At the level of a mean-field microkinetic model on rev-vdW-DF2 (worse than guessing on published processes), thermal ALD of TiSi2 on Si-terminated C49-TiSi2(021) (axes a < c < b) from TiCpCl3, then SiH2Cl2 (doses: 10 Pa for 2 s then 100 Pa for 10 s, with 5 s purges) (remark: this model missed its lab check; the model has no sink for the precursor's carbon, so any that stays limits growth; some by-products' volatility is assumed; saturation is unsure, as dense layers rebuild the surface; no growth of TiSi2; that may be false, as this functional puts deposition too far uphill) shows a net Si growth per cycle (200 °C) of 0.00 atoms/nm² and a net Ti growth per cycle (200 °C) of 0.00 atoms/nm².